## amorphous mixed oxide of indium, gallium and zinc in the atomic proportions 2:1:3, In atom (bonded to 5 O; to 6 O without the defect; 3.34 Å from the defect) at an O vacancy (charge +2; the missing O was bonded to 3 In and 1 Ga; nearest metals In at 2.2 Å, In at 2.3 Å, In at 2.5 Å, Ga at 2.6 Å and Ga at 3.1 Å)
LAK on r2SCAN geometries results
remark: such values missed their lab check, which had only other elements; a learned potential made the glass; the sign means little, as η is near 1
C_Q(¹¹⁵In): -195 MHz

## wurtzite AlN (P6_3mc, No. 186), nearest-neighbor Ge_Al–O_N pair, charge -1, spin 1/2, about C1 symmetry, nucleus: N with 3 Al at 1.82 to 1.84 Å, 2.33 Å from the atom with the most spin
DFT-HSE06 results
remark: this charge is never the stable one
¹⁴N isotropic hyperfine coupling constant: 60.5 MHz
axial part b of the ¹⁴N hyperfine interaction (A∥ = a_iso + 2b): 5.67 MHz
¹⁴N nuclear quadrupole coupling constant: 0.69 MHz
η: 0.60
net spin within the atom's Voronoi cell: 0.131 electrons
s-orbital spin population in the atom's PAW sphere: 0.020 electrons

## amorphous mixed oxide of indium, gallium and zinc in the atomic proportions 1:4:1, Ga atom (bonded to 5 O; to 4 O without the defect; 3.76 Å from the defect) at an O vacancy holding two H (charge 0; as two H on metals; the missing O was bonded to 2 Ga and 1 Zn; nearest metals Ga at 1.8 Å, Ga at 2.4 Å, Zn at 2.6 Å, Ga at 3.0 Å and Ga at 3.6 Å)
DFT-r2SCAN results
remark: such values missed their lab check; a learned potential made the glass; includes a lasting rearrangement of the glass
⁷¹Ga NMR quadrupolar coupling parameter C_Q: -8.4 MHz
quadrupole asymmetry parameter η: 0.39

## hexagonal La2O3, nearest-neighbor Al_La–H_i pair, charge +1, C1 but nearly Cs symmetry, local vibrational mode: the 6th highest of 7
DFT-r2SCAN results
angle of the mode eigenvector to the crystallographic c axis at the defect's aluminum atom: 12 deg

## Ge(111) surface with each topmost Ge atom bonded to one H atom, etch step (*Ge)GeH3 + HF(g) + H2O(g) → *GeH + GeH3F(g) + H2O(g) (HF breaking the last Ge-Ge back bond, with H2O as the proton's relay), 1.25 nm² slab model
transition-state theory on RPBE//r2SCAN+rVV10 results
remark: r2SCAN+rVV10 missed its lab check on barriers
log10 of the rate constant in s⁻¹ for reaction from the adsorbed state at 25 °C: -16.5

## the reaction H2O2* → OOH* + H* on Ir(111) precovered with 1.9 (MeCp) per nm², 1.61 nm² cell
rev-vdW-DF2 results
remark: this method missed its lab check on clean surfaces' barriers
activation energy (Ea) relative to the adsorbed reactant state: 0.40 eV

## H2 adsorbate on the clean (100) surface of copper, adsorbed without dissociation, 0.99/nm²
r2SCAN+rVV10 results
shortest interfacial H-Cu bond, adsorbate H to substrate Cu: 1.85 angstrom
largest change in d(H–H) from the free to the adsorbed molecule: 0.041 angstrom

## gas-phase abstraction from AlCl3 by GeH3 to form AlCl2 and GeH3Cl
CCSD(T)//ωB97X-D3(BJ) results
enthalpy change from reactants to products at 298 K: 77.4 kJ mol⁻¹

## amorphous HfO2 film on a monolayer of WSe2, Hf atom (bonded to 6 O at 1.96 to 2.23 Å; 4.9 Å from the defect's centre; 2.9 Å into the amorphous HfO2 from the interface) at interstitial H (charge +1; 1.7 Å into the amorphous HfO2 from the interface) in a stack
PBEsol ΔSCF on HSE06+D3(BJ) geometries results
remark: atoms' shifts narrowly missed their lab check; one small model of the interface; includes a wider rearrangement of the stack; the frozen core made Hf's shifts 21% too large in test molecules
XPS binding-energy shift of Hf 4f from the same atom's defect-free value: 0.08 eV
Hf 4f initial-state shift referenced to the same atom without the defect: 0.09 eV
final-state component of the Hf 4f CLS vs. the same atom in the defect-free cell: -0.01 eV

## LaCl3 (10-10), reaction La* + dmpe(g) → La(dmpe)* (dmpe = 1,2-bis(dimethylphosphino)ethane) at a top La atom (originally bonded to 8 Cl), A = 1.96 nm² per surface cell
r2SCAN+rVV10 results
remark: not checked against measurements
reaction energy of the ligand's uptake: -2.14 eV

## zircon-type ZrSiO4, nearest-neighbor V_O–V_O pair, charge +1, spin 1/2, about C2v symmetry, nucleus: O with 1 Si at 1.65 Å and 2 Zr at 2.15 to 2.29 Å, 1.65 Å from the atom with the most spin, mean of 2 alike
r2SCAN on HSE06 geometries results
¹⁷O quadrupole coupling constant: -2.42 MHz
net spin within the atom's Voronoi cell: 0.029 electrons

## α-quartz SiO2 (P3221), P on Si's site next to interstitial O, net spin 1 μB at charge 0 and 0 μB at charge -1, in a metastable form at charge -1
HISS + one-dimensional multiphonon theory with HSE06 coupling results
remark: from an extrapolated curve; other routes probably dominate; depends on where the coupling is taken; such values missed their lab check badly, and real capture can be far faster
direct NMP hole capture cross section, 300 K, charge state -1: 3.9e-24 cm²